| crystal | space group | case | theory | remark | result |
|---|---|---|---|---|---|
| SnF(OH)⁻ + F dissociation channel of electron attachment to an isolated SnF2(OH) molecule | - | - | CCSD(T)//ωB97X-D3(BJ) | not checked against measurements | thermochemical threshold at 0 K 1.92 eV |
| pristine Co(0001) | - | surface Co atom (bonded to H and 9 Co, and to Si of the adsorbate; 0.1 Å above the adsorbate-free surface's top heavy atom; one of 2 alike) beside reacted SiH2Cl2 (split into Cl2Si (on Co) and 2 × H (on Co)), θ = 1.19 nm⁻² | PBEsol ΔSCF on r2SCAN+rVV10 geometries | its lab check passed, but had no case like this; its calibration, in a metal, may not carry over; other products may be lower; about the mean of a spin-split line | Co 2p3/2 binding energy (referenced to the Fermi level, calibrated to one measured line) 778.36 eV |
| H-terminated Si(100)-(2×1), one H per surface dimer atom | - | reaction Si-H* + Hf(NEtMe)4 → Si-Hf(NEtMe)3* + HNEtMe (Hf(NEtMe)4 = tetrakis(ethylmethylamido)hafnium), surface cell area 1.18 nm², p = 10 Pa | transition-state theory on optB88-vdW//r2SCAN+rVV10 | r2SCAN+rVV10 missed its lab check on sticking probabilities; crowded by its periodic images | log10 of the site-normalised net rate (s⁻¹) at 150 °C, parallel reactions not considered -0.3; log10 of the site-normalised net rate (s⁻¹) at 250 °C, parallel reactions not considered -1.1; log10 of the site-normalised net rate (s⁻¹) at 350 °C, parallel reactions not considered -1.7; log10 of the site-normalised net rate (s⁻¹) at 450 °C, parallel reactions not considered -2.1 |
| reaction Mo(N(CH3)2)4* + H* → Mo(N(CH3)2)3* + HN(CH3)2* on Si-terminated Mo3Si(110) | - | - | harmonic transition-state theory on rev-vdW-DF2 | this method missed its lab check on barriers; the program warned about an electronic state; only an estimate, as no saddle converged | lg(k_rev/s⁻¹) at 300 °C, site-normalised, unit coverages -19.8 |
| β-Si3N4(0001) functionalized with NH2 at 6.0/nm² and NH at 6.0/nm² | - | band of the wag of NH2 bonded to Hf and Si (mixed with the twist of NH2 bonded to Hf and Si; the higher in wavenumber of 2 such; one mode per cell) at the reacting site after the step N-HfCl3* + NH3 → N-HfCl2(NH2)* + HCl (earlier: HfCl4 binds at N-H and loses Cl as HCl), cell covering 1.5 square nanometres | r2SCAN+rVV10 | not checked against measurements; the product may have lower forms | infrared band strength per cell for out-of-plane polarisation 17 km/mol |
| clean W(110) surface versus an a-SiO2 surface with 4.1 OH groups per nm² | - | initial uptake of Hf(NO3)4 after the inhibitor aniline (100 Pa; a full layer wherever it stays), under 10 Pa of precursor | transition-state theory on r2SCAN+rVV10 (no better than guessing on published processes) | this method missed its lab check on sticking probabilities; first steps on ideal surfaces, not a film's selectivity; one patch of a glass that a learned potential made; the limits are for a further step that takes 1 s or no time; the slab has a lower form; this approach missed its lab check on selectivity; uptake on W(110) is rough | lower bound on log10 of the ratio of uptake rates, W(110) to SiO2, at 150 °C 0.0; upper bound for the uptake rate on W(110) relative to that on SiO2, as log10, at 150 °C 1.8 |
| HCOOH adsorbed on Ru(0001) precovered with 1.9 (Cp) per nm² | - | 1.59 nm² cell | rev-vdW-DF2 | this method missed its lab check on clean surfaces | E_ads (negative if bound) -0.74 eV |
| antipolar o-ZrO2 (100) film (Pbca, freestanding, 6 cation layers thick) | - | both surfaces with 1 × (2 F in place of one O) per 27 Å² cell each, indexed to a 10.1 Å × 5.3 Å × 5.1 Å cell | one-shot HSE06 on r2SCAN+rVV10 orbitals and geometries | this method missed its lab check; the k-mesh can miss a band edge | mean bulk-based ionization potential (IP) of the top and bottom surfaces 9.75 eV |
| C | Fd-3m | (111) biaxial tension, equal in-plane strains, zero out-of-plane normal stress | r²SCAN | - | length of the most stretched C–C bond at 10% biaxial strain 1.679 Å; length of the most stretched C–C bond at 12% biaxial strain 1.707 Å; length of the most stretched C–C bond at 14% biaxial strain 1.736 Å; length of the most stretched C–C bond at 16% biaxial strain 1.764 Å; length of the most stretched C–C bond at 18% biaxial strain 1.793 Å; length of the most stretched C–C bond at 20% biaxial strain 1.822 Å |
| θ-CuAl2 | - | Ti_Al center | RPBE | not checked against measurements | minimum principal component of the elastic dipole tensor (positive = expansive) -1.6 eV; middle principal value of the elastic dipole tensor Pij (positive = expands the crystal) 0.0 eV; largest principal value of the elastic dipole tensor (positive for lattice expansion) 0.8 eV |
| InGaZnO4 in a low-density amorphous state at 5.24 g/cm³ | - | O atom (bonded to 1 In, 1 Ga and 1 Zn; 2.84 Å from the defect) at an O vacancy holding one H (charge +1; as H on metal; the missing O was bonded to 1 In, 1 Ga and 1 Zn; nearest metals Ga at 1.5 Å, Zn at 2.4 Å, In at 3.3 Å, Zn at 3.4 Å and Zn at 3.4 Å) | r²SCAN | such values missed their lab check; a learned potential made the glass | ¹⁷O QCC (C_Q) 5.56 MHz; ηQ 0.09 |
| amorphous Al2O3 surface with an OH density of 7.2 nm⁻² | - | reaction O-H* + MoOCl4 → O-MoOCl3* + HCl at a full inhibitor layer of butylphosphonic acid (bound by BuPO3H2 + OH* → PC4H10O3* + H2O; 5.4 per nm²), less one molecule per cell,, surface cell area 1.11 nm², p = 10 Pa | transition-state theory on rev-vdW-DF2//r2SCAN+rVV10 | not checked against measurements; from a constrained structure, not a true saddle; one patch of a glass that a learned potential made; the reference layer relaxed to a lower form; the slab has a lower form; the true top may be higher; with estimated vibrations | log10 of the site-normalised net rate (s⁻¹) at 250 °C, parallel reactions not considered -12.0; log10 of the site-normalised net rate (s⁻¹) at 400 °C, parallel reactions not considered -9.4; log10 of the site-normalised net rate (s⁻¹) at 550 °C, parallel reactions not considered -7.8 |